r²SCAN run on Cu6Pd12Ge (space group R-3, rhombohedral) finished: energy of formation = -0.13 eV/atom
r²SCAN+rVV10 run on TeSeBr (space group Cmcm) finished: energy of formation = -0.12 eV/atom
r²SCAN run on PtLaRbO3 (space group C2/m, monoclinic) finished: electron density of states mass = 2.1 m_e, effective density of conduction states at 300 K = 7.8e+19 per cm³, distance to the next conduction band = 0.12 eV, hole mass = 2.6 m_e, hole density of states mass = 7.1 m_e, effective density of valence states at 300 K = 4.7e+20 per cm³
r²SCAN run on LiAcAgGe2 (space group I-4m2) finished: mean Bader basin volume (Li) = 3.6 Å³, mean Bader basin volume (Ac) = 26.3 Å³, mean Bader basin volume (Ag) = 23.4 Å³, mean Bader basin volume (Ge) = 27.3 Å³
r²SCAN run on CuPdLaSb2 (space group P4/nmm, tetragonal) finished: width of hyperbolic range = 0.00 eV, mean interband ε2 from 800 to 2500 nm = 30
r²SCAN run on ScPb2NaO6 (space group R3, rhombohedral) finished: quadrupole coupling size (Sc) = 10.4 MHz, highest NQR line (Sc) = 2.23 MHz
r²SCAN run on ZnIr4La (space group P-6m2, hexagonal) finished: states at the Fermi level = 0.72 per eV per atom
r²SCAN shifted to the HSE06 gap run on BaSrCr2O8 (space group R-3) finished: refractive index at long wavelengths = 2.00, electronic permittivity = 3.98, refractive index at 589 nm = 2.06, birefringence at long wavelengths = 0.014, birefringence at 589 nm = 0.015, Abbe number = 21
r²SCAN run on Sn3Pd2RhY3 (space group P-62m, hexagonal) finished: mean Bader charge (Y) = 1.69 e, mean Bader charge (Rh) = -1.20 e, mean Bader charge (Pd) = -1.46 e, mean Bader charge (Sn) = -0.32 e
r²SCAN+rVV10 run on PtP2S6 (space group R3, rhombohedral) finished: nearest neighbours (P–S) = 2.03 Å, nearest neighbours (Pt–S) = 2.42 Å
r²SCAN run on ZnHgS2 (space group P3m1, trigonal) finished: energy above hull = 56 meV/atom, cohesive energy = 2.52 eV/atom, density = 6.06 g/cm³, formation energy with spin-orbit coupling = -0.565 eV/atom
r²SCAN run on Y3O2N (space group Pnma, orthorhombic) finished: permittivity at 633 nm (ε1) = -7.7, permittivity at 633 nm (ε2) = 1.3
r²SCAN+rVV10 run on La3GdO (space group Pm-3m) finished: mean Bader charge (La) = 0.53 e, mean Bader charge (Gd) = -0.12 e, mean Bader charge (O) = -1.46 e
r²SCAN+rVV10 run on Sr6PdP (space group C2/m) finished: resistivity times mean free path along worst axis = 71.9 ×10⁻¹⁶ Ω m², spin polarisation of current = -23 %
r²SCAN run on AgHoSe2 (space group P212121, orthorhombic) finished: mean Bader charge (Ag) = 0.33 e, mean Bader charge (Ho) = 1.90 e, mean Bader charge (Se) = -1.12 e
r²SCAN run on Cu3Si (space group Pmmn) finished: permittivity at 633 nm (ε1) = -1.3, permittivity at 633 nm (ε2) = 7.8
r²SCAN+U run on NaCo2F6 (space group C2/m) finished: nearest neighbours (Co–F) = 1.96 Å, nearest neighbours (Na–F) = 2.32 Å
r²SCAN run on PdNiLa2P2 (space group P-6m2, hexagonal) finished: energy of formation = -1.33 eV/atom
r²SCAN run on Pt3Ir (space group P4/nmm, tetragonal) finished: permittivity at 633 nm (ε1) = -27, permittivity at 633 nm (ε2) = 24
r²SCAN+rVV10 run on SnBi6Te10 (space group R-3m, rhombohedral) finished: shear modulus = 19.4 GPa, Young's modulus = 48.2 GPa, Poisson ratio = 0.24, density = 7.48 g/cm³, hydrostatic bulk modulus = 29.2 GPa, universal anisotropy index = 1.7
r²SCAN run on Fe3N (space group C2221, orthorhombic) finished: shear modulus = 75.4 GPa, Young's modulus = 197 GPa, Poisson ratio = 0.31, density = 7.19 g/cm³, hydrostatic bulk modulus = 170 GPa, universal anisotropy index = 0.36; vs measured: Fe3N (P6322): density 7.36 g/cm³; Fe3N (ε, P6322): shear modulus 78 GPa, Young's modulus 203 GPa, Poisson's ratio 0.32, bulk modulus 172 GPa
HSE06 run on TaBa2Li3N4 (space group C2/c, monoclinic) finished: theoretical band gap = 3.41 eV
r²SCAN run on AgZnGaF6 (space group P-31c) finished: distance to the next valence band = 0.00 eV
r²SCAN+rVV10 run on RbSb4F13 (space group I4/m, tetragonal) finished: mean electron mass = 1.80 m_e
HSE06 run on FeIn3 (space group P42/mnm) finished: theoretical band gap = 0.00 eV
r²SCAN+rVV10 run on Ba3AcInS6 (space group R-3c) finished: field gradient Vzz (Ba) = 4.73 ×10²¹ V/m², field gradient's asymmetry (Ba) = 0.88, quadrupole coupling size (Ba) = 27.0 MHz, highest NQR line (Ba) = 15.2 MHz, field gradient Vzz (In) = -1.72 ×10²¹ V/m², field gradient's asymmetry (In) = 0.00
r²SCAN+rVV10 run on AuSn3Te2 (space group I4/mmm) finished: interband ε2 (0.5 eV) = 53, interband ε2 (0.75 eV) = 43, interband ε2 (1 eV) = 47, interband ε2 (1.25 eV) = 51, interband ε2 (1.5 eV) = 47, interband ε2 (2 eV) = 30
r²SCAN+rVV10 run on La10C4I15 (space group P-1) finished: volume = 35.6 Å³/atom
r²SCAN run on Ga4Au3AgBa2 (space group P-4m2, tetragonal) finished: colour CIELAB (L*) = 84, colour CIELAB (a*) = 3, colour CIELAB (b*) = 1, colour CIELAB (C*) = 3
r²SCAN run on AlMg5Ca6 (space group Immm, orthorhombic) finished: states at the Fermi level per eV per atom of its element (Ca 3d) = 0.67, states at the Fermi level per eV per atom of its element (Al 3p) = 0.74
r²SCAN run on Y4RhCu2Zn (space group R-3m) finished: electrons per atom (filled shells, Y 4d) = 2.3, band centre from the Fermi level (filled shells, Y 4d) = -1.99 eV, electrons per atom (filled shells, Rh 4d) = 8.4, band centre from the Fermi level (filled shells, Rh 4d) = -2.44 eV, electrons per atom (filled shells, Cu 3d) = 9.7, band centre from the Fermi level (filled shells, Cu 3d) = -3.08 eV
r²SCAN+rVV10 run on VU2Rb2Se6 (space group C2/m, monoclinic) finished: states at the Fermi level = 0.19 per eV per atom